Computed values

Compound, Symmetry, Functional, Result
Pb3O2(TeO3), Cmc2_1, r²SCAN+rVV10 shifted to the HSE06 gap, "na(589 nm) 2.40; refractive index along the b axis at 589 nm 2.37; n (E ∥ c, λ = 589 nm) 2.34"
NiRhP, P-62m, r2SCAN meta-GGA, CIELAB lightness L* 77; a* 1; CIELAB b* 6; C* (CIELAB color) 6
Cs2NiBrCl6, I4/mmm, r²SCAN+U+rVV10, Cs-site Vzz -0.46 ×10²¹ V/m²; asymmetry parameter η of the Cs EFG tensor 0.10; Cs quadrupolar coupling magnitude 0.038 MHz; highest pure quadrupole resonance frequency of cesium 0.008 MHz; Ni-site Vzz 13.0 ×10²¹ V/m²; asymmetry parameter η of the Ni EFG tensor 0.00
SrV2F6, P-31m, r²SCAN+U, effective mass of electrons 0.57 m_0
LaPdPtAl, R3m, r2SCAN meta-GGA, bulk modulus 100 GPa
Sr2Co2GaC, Immm, r2SCAN meta-GGA, first-neighbor distance r(Co–C) 1.78 Å; first-neighbor distance r(Co–Ga) 2.43 Å; first-neighbor distance r(Sr–C) 2.74 Å
Pd2SnAs, P21/c, r2SCAN meta-GGA, ΔHf -0.41 eV per atom
SrLaAgSe2S, Cmcm, r²SCAN+rVV10 shifted to the HSE06 gap, static index of refraction (electronic only) 2.53; high-frequency dielectric constant 6.42; index of refraction n for 589 nm light 2.73; double refraction at long wavelengths 0.051; Δn(589 nm) 0.062; energy at which direct absorption first reaches 1 per micrometre 2.84 eV
La2FeZnN, P4/mmm, r2SCAN meta-GGA, calculated band gap 0.00 eV
SmPt3B, P4mm, r2SCAN meta-GGA, ε′(633 nm) 2.6; Im(ε) at 633 nm 37
AgCrTiS4, P2, r2SCAN meta-GGA, maximum integrated spin magnetization within an atomic sphere 2.70 μB
RbMnCl3·2H2O, P-1, r²SCAN+U, maximum integrated spin magnetization within an atomic sphere 4.25 μB
Fe4Si, I4/m, r2SCAN meta-GGA, D(EF) 0.47 per eV per atom
C6H16N2O10Te2V2, P-1, r²SCAN+rVV10, electron DOS effective mass 6.6 m_0; Nc at room temperature 4.3e+20 cm^-3; energy separation between the two lowest conduction bands 0.20 eV; hole effective mass 2.7 m_0; mh* (DOS) 3.4 m_0; hole effective density of states (Nv) at room temperature 1.6e+20 cm^-3
Ir2B, Fdd2, r2SCAN meta-GGA, plasma energy ħω_p 3.02 eV; rms band velocity at the Fermi level 2.23 ×10⁵ m/s; electrical resistivity times electron MFP 13.2 ×10⁻¹⁶ Ω m²; minimum unscreened plasma frequency 2.76 eV; maximum plasma frequency 3.35 eV; ρλ product along the best axis 11.8 ×10⁻¹⁶ Ω m²
6R-CaGe2, R-3m, r2SCAN meta-GGA, shear modulus 39.5 GPa; Young's modulus 96.2 GPa; Poisson's ratio σ 0.22; crystallographic density Dx 4.39 g/cm^3; bulk modulus 56.5 GPa; universal elastic anisotropy index 0.31